Computed values

compound  symmetry  method  result
Mn2Fe2NiIrAl2  P-4m2  r2SCAN meta-GGA  largest magnetic moment from the spin density integrated over an atomic sphere 3.33 μB
Zr₄CN  Imma  r2SCAN meta-GGA  average volume of zirconium atoms by Bader partitioning 18.3 Å^3; average volume of carbon atoms by Bader partitioning 15.1 Å^3; average volume of nitrogen atoms by Bader partitioning 12.7 Å^3
YAuSi  P6₃/mmc  r2SCAN meta-GGA  resistivity–mean free path product along the worst axis 21.4 ×10⁻¹⁶ Ω m²
Zr₄AuGa₃  Pmm2  r2SCAN meta-GGA  occupation n_4d per Zr atom 3.0; centroid of the occupied Zr 4d PDOS (EF = 0) -1.65 eV; occupation n_5d per Au atom 9.4; centroid of the occupied Au 5d PDOS (EF = 0) -5.52 eV; occupation n_4s per Ga atom 1.1; centroid of the occupied Ga 4s PDOS (EF = 0) -6.60 eV